With r²SCAN, we obtain for Ni3S (C2) an average QTAIM charge of Ni of 0.23 e and an average QTAIM charge of S of -0.70 e.
Calculations on BaSrPdSi3 (Fmmm) with r²SCAN yield an imaginary part of the dielectric constant due to interband transitions at 0.5 eV of 39, an imaginary part of the dielectric constant due to interband transitions at 0.75 eV of 27, an imaginary part of the dielectric constant due to interband transitions at 1 eV of 15, an imaginary part of the dielectric constant due to interband transitions at 1.25 eV of 13, an imaginary part of the dielectric constant due to interband transitions at 1.5 eV of 13 and an imaginary part of the dielectric constant due to interband transitions at 2 eV of 7.6.
Calculations on PtZnSi (Pnma) with r²SCAN yield a partial DOS of Pt 5d states at EF per eV and Pt atom of 0.22, a partial DOS of Zn 3d states at EF per eV and Zn atom of 0.009 and a partial DOS of Si 3p states at EF per eV and Si atom of 0.40.
Calculations on recoil-free γ-ray resonance absorption by europium-151 in EuGa2As2O7 (R32) with r²SCAN yield a Eu isomer shift relative to EuF3 of -14.4 mm/s, a quadrupolar coupling constant at the Eu nucleus of -9.95 mm/s, a principal EFG component Vzz at the Eu site of -7.92 ×10²¹ V/m² and a quadrupole asymmetry parameter for europium of 0.00.